Computed values

* amorphous phase of In-Ga-Zn-O with 3:2:1 cation stoichiometry, O atom (bonded to 1 In, 1 Ga and 2 Zn; 3.32 Å from the defect) at an O vacancy holding two H (charge +2; as one H on metal and a hydroxyl; the missing O was bonded to 2 In, 1 Ga and 1 Zn; nearest metals Zn at 1.8 Å, Ga at 1.9 Å, In at 2.8 Å, In at 2.8 Å and In at 3.2 Å): r2SCAN (remark: not checked against measurements; a learned potential made the glass; without the cell's charged background, about 0.2 eV higher per unit of positive charge; with the core hole its sign may differ) initial-state oxygen 1s core-electron binding energy minus its mean value in the film without defects 0.73 eV, initial-state ΔBE(O 1s) vs. the same atom without the defect 0.21 eV
* amorphous ternary oxide containing indium and gallium in a mole ratio of 1 to 2, O atom (bonded to 2 Ga; 2.62 Å from the defect) at an O vacancy holding two H (charge 0; as two H on metals; the missing O was bonded to 3 Ga; nearest metals Ga at 1.9 Å, Ga at 2.3 Å, Ga at 2.4 Å, Ga at 2.9 Å and Ga at 3.0 Å): r2SCAN (remark: not checked against measurements; a learned potential made the glass; with the core hole its sign may differ) initial-state oxygen 1s core-electron binding energy minus its mean value in the film without defects -1.07 eV, initial-state ΔBE(O 1s) vs. the same atom without the defect -0.25 eV
* amorphous ternary oxide containing indium and zinc in a mole ratio of 1 to 2, O atom (bonded to 2 In and 2 Zn; 3.56 Å from the defect) at an O vacancy holding one H (charge -1; as H on metal; the missing O was bonded to 4 Zn; nearest metals Zn at 1.7 Å, Zn at 1.8 Å, Zn at 2.3 Å, Zn at 3.2 Å and Zn at 3.4 Å): r2SCAN (remark: not checked against measurements; a learned potential made the glass; it may ionize in a larger cell; metals trap two of the electrons, and in HSE06 such forms are almost never as stable as charge +1; includes a lasting rearrangement of the glass; without the cell's charged background, about 0.2 eV higher per unit of positive charge; with the core hole its sign may differ) initial-state oxygen 1s core-electron binding energy minus its mean value in the film without defects 0.17 eV, initial-state ΔBE(O 1s) vs. the same atom without the defect 0.20 eV
* amorphous In-Ga oxide (In:Ga = 2:1), O atom (bonded to 2 In and 1 Ga; 2.57 Å from the defect) at an O vacancy holding one H (charge +1; as H on metal; the missing O was bonded to 4 In; nearest metals In at 2.1 Å, In at 2.1 Å, In at 2.4 Å, In at 2.5 Å and Ga at 3.4 Å): r2SCAN (remark: not checked against measurements; a learned potential made the glass; without the cell's charged background, about 0.2 eV higher per unit of positive charge; with the core hole its sign may differ) initial-state oxygen 1s core-electron binding energy minus its mean value in the film without defects 0.40 eV, initial-state ΔBE(O 1s) vs. the same atom without the defect 0.04 eV
* amorphous In-Ga oxide (In:Ga = 1:5), O atom (bonded to 3 Ga; to 4 Ga without the defect; 2.99 Å from the defect) at an O vacancy holding one H (charge -1; as H on metal; the missing O was bonded to 1 In and 2 Ga; nearest metals Ga at 1.6 Å, Ga at 2.0 Å, In at 2.2 Å, Ga at 3.3 Å and Ga at 3.3 Å): r2SCAN (remark: not checked against measurements; a learned potential made the glass; metals trap two of the electrons, and in HSE06 such forms are almost never as stable as charge +1; without the cell's charged background, about 0.2 eV higher per unit of positive charge; with the core hole its sign may differ) initial-state oxygen 1s core-electron binding energy minus its mean value in the film without defects 0.12 eV, initial-state ΔBE(O 1s) vs. the same atom without the defect -0.30 eV
* amorphous phase of In-Ga-Zn-O with 5:1:6 cation stoichiometry, O atom (bonded to 2 In and 2 Zn; 3.46 Å from the defect) at an O vacancy with one H 3.3 Å away (charge -1; as H on metal; the missing O was bonded to 2 In and 2 Zn; the metals nearest to the vacant site are In at 1.6 Å, Zn at 1.8 Å, Zn at 2.0 Å, Zn at 2.3 Å and Zn at 3.6 Å): r2SCAN (remark: not checked against measurements; a learned potential made the glass; it may ionize in a larger cell; metals trap two of the electrons, and in HSE06 such forms are almost never as stable as charge +1; without the cell's charged background, about 0.2 eV higher per unit of positive charge; with the core hole its sign may differ) initial-state oxygen 1s core-electron binding energy minus its mean value in the film without defects -0.23 eV, initial-state ΔBE(O 1s) vs. the same atom without the defect -0.25 eV
* amorphous InGaZnO4 of low density (5.24 g/cm³), O atom (bonded to 1 In, 2 Ga and 1 Zn; 3.69 Å from the defect) at an O vacancy with one H 2.4 Å away (charge -1; as H on metal; the missing O was bonded to 1 Ga and 2 Zn; the metals nearest to the vacant site are Zn at 1.5 Å, Ga at 1.6 Å, Zn at 1.6 Å, Zn at 3.5 Å and Ga at 3.6 Å): r2SCAN (remark: not checked against measurements; a learned potential made the glass; metals trap two of the electrons, and in HSE06 such forms are almost never as stable as charge +1; without the cell's charged background, about 0.2 eV higher per unit of positive charge; with the core hole its sign may differ) initial-state oxygen 1s core-electron binding energy minus its mean value in the film without defects -0.21 eV, initial-state ΔBE(O 1s) vs. the same atom without the defect -0.06 eV
* amorphous In-Ga-Zn oxide (In:Ga:Zn = 2:1:2), O atom (bonded to 2 In and 2 Zn; 3.37 Å from the defect) at interstitial H (charge +1; as a hydroxyl; nearest metals In at 2.6 Å, Zn at 2.7 Å, In at 2.7 Å, Ga at 2.7 Å and In at 3.0 Å): r2SCAN (remark: not checked against measurements; a learned potential made the glass; without the cell's charged background, about 0.2 eV higher per unit of positive charge; with the core hole its sign may differ) initial-state oxygen 1s core-electron binding energy minus its mean value in the film without defects 0.31 eV, initial-state ΔBE(O 1s) vs. the same atom without the defect 0.27 eV